Computed values

crystal, space group, functional, result
WTeSe, P63mc, G0W0 from r2SCAN, "electron complexity factor (G0W0) 3.8; electron effective mass m* from single-shot GW along the axis of smallest mass 0.53 m0; electron effective mass m* from one-shot GW along the axis of largest mass 0.55 m0; assured electron complexity factor (G0W0) 3.8; assured m*_DOS,e (G₀W₀) 1.30 m0"
V2O5, Ama2, G0W0 from r2SCAN, "electron complexity factor (G0W0) 1; electron effective mass m* from single-shot GW along the axis of smallest mass 1.13 m0; electron effective mass m* from one-shot GW along the axis of largest mass 1.14 m0; assured electron complexity factor (G0W0) 1; assured m*_DOS,e (G₀W₀) 1.10 m0"
potassium niobium selenide KNbSe₂, #194, G0W0 from r2SCAN, "electron complexity factor (G0W0) 15.0; electron effective mass m* from single-shot GW along the axis of smallest mass 0.67 m0; electron effective mass m* from one-shot GW along the axis of largest mass 0.69 m0; assured electron complexity factor (G0W0) 6.1; assured m*_DOS,e (G₀W₀) 1.96 m0"
K2TaSbO6, Fm-3m, G0W0 from r2SCAN, "electron complexity factor (G0W0) 2.9; electron effective mass m* from single-shot GW along the axis of smallest mass 0.37 m0; electron effective mass m* from one-shot GW along the axis of largest mass 0.37 m0; assured electron complexity factor (G0W0) 2.9; assured m*_DOS,e (G₀W₀) 0.77 m0"
2H-WTe₂, #194, G0W0 from r2SCAN, "electron complexity factor (G0W0) 6.9; electron effective mass m* from single-shot GW along the axis of smallest mass 0.38 m0; assured electron complexity factor (G0W0) 5.6; assured m*_DOS,e (G₀W₀) 1.67 m0"